Calculated properties

Hf<sub>5</sub>Zr<sub>5</sub>Sb<sub>6</sub> (space group Amm2)
functional: DFT-r2SCAN
Bader volume averaged over Hf sites: 17.0 Å^3
Bader volume averaged over Zr sites: 18.9 Å^3
Bader volume averaged over Sb sites: 29.1 Å^3

Ti<sub>2</sub>Pd<sub>2</sub>In (space group P4/mbm)
functional: DFT-r2SCAN
ratio of absorption cross-section to particle volume for a small sphere suspended in water at wavelengths of 400 to 700 nm: 16 μm²/μm³
ratio of absorption cross-section to particle volume for a small sphere suspended in water at wavelengths of 700 to 1350 nm: 4.0 μm²/μm³

Tl<sub>2</sub>VBr<sub>2</sub>Cl<sub>4</sub> (space group Immm)
functional: r²SCAN+U+rVV10
effective mass of electrons along the crystallographic b axis: 1.8 m0
electron effective mass along [100]: 2.8 m0
conduction-band effective mass along c: 45 m0

MnNiCu<sub>14</sub> (space group Amm2)
functional: DFT-r2SCAN
partial DOS of Mn 3d states at E<sub>F</sub> per eV and Mn atom: 0.25
partial DOS of Ni 3d states at E<sub>F</sub> per eV and Ni atom: 0.47
partial DOS of Cu 3d states at E<sub>F</sub> per eV and Cu atom: 0.090

TmCuSn (space group P6<sub>3</sub>/mmc)
functional: DFT-r2SCAN
V<sub>zz</sub> at the Cu nucleus: 3.42 ×10²¹ V/m²
EFG asymmetry (Cu): 0.00
magnitude of the Cu quadrupole coupling constant: 18.2 MHz
highest NQR transition frequency for Cu: 9.09 MHz
V<sub>zz</sub> at the Sn nucleus: 4.34 ×10²¹ V/m²
EFG asymmetry (Sn): 0.00

CsCuHfTeSe<sub>2</sub> (space group P2<sub>1</sub>/m)
functional: r²SCAN+rVV10
E_above_hull: 7 meV atom⁻¹
atomisation energy per atom: 4.43 eV atom⁻¹
mass per unit volume: 6.49 g/cm3
formation energy per atom including spin-orbit coupling: -1.177 eV atom⁻¹

Gd<sub>2</sub>Ni<sub>2</sub>Sn (space group Cmmm)
functional: DFT-r2SCAN
g(E<sub>F</sub>): 0.67 per eV per atom

Rb<sub>2</sub>PuCl<sub>5</sub> (space group Pnma)
functional: r²SCAN+rVV10
B<sub>0</sub>: 22 GPa

Ca<sub>3</sub>PdBi<sub>3</sub> (space group C2/m)
functional: r²SCAN+rVV10
Bader volume averaged over Ca sites: 15.5 Å^3
Bader volume averaged over Pd sites: 26.1 Å^3
Bader volume averaged over Bi sites: 42.3 Å^3

Pt<sub>3</sub>Zn<sub>5</sub> (space group Cmmm)
functional: DFT-r2SCAN
bandgap calculated with spin–orbit coupling (SOC): 0.00 eV

Mg2TaPd3Sb3 (space group Cc)
functional: DFT-r2SCAN
V<sub>zz</sub> at the Ta nucleus: -3.04 ×10²¹ V/m²
EFG asymmetry (Ta): 0.19
magnitude of the Ta quadrupole coupling constant: 233 MHz
highest NQR transition frequency for Ta: 49.8 MHz

LaLuO<sub>3</sub> (space group R-3c)
functional: DFT-HSE06
calculated band gap E<sub>g</sub>: 5.65 eV
measured: LaLuO3 (perovskite, Pnma): optical gap 5.6 eV

C<sub>14</sub>H<sub>12</sub>N<sub>2</sub>O<sub>2</sub> (space group P2<sub>1</sub>/c)
functional: DFT-HSE06
calculated band gap E<sub>g</sub>: 2.83 eV

Y2Cu3AgGa4 (space group P-4m2)
functional: DFT-r2SCAN
Bader volume averaged over Y sites: 16.2 Å^3
Bader volume averaged over Cu sites: 16.8 Å^3
Bader volume averaged over Ag sites: 20.5 Å^3
Bader volume averaged over Ga sites: 17.8 Å^3

BaHg<sub>6</sub> (space group Pnma)
functional: DFT-r2SCAN
volume: 27.8 Å3/atom

MgPd<sub>4</sub>Cu (space group C2/m)
functional: DFT-r2SCAN
plasma energy: 5.77 eV
root mean square (RMS) electron velocity on the Fermi surface: 6.29 ×10⁵ m/s
ρλ: 10.5 ×10⁻¹⁶ Ω m²
ħω_p,min: 5.41 eV
largest intraband plasma frequency: 6.21 eV
ρλ along the most favorable axis: 8.52 ×10⁻¹⁶ Ω m²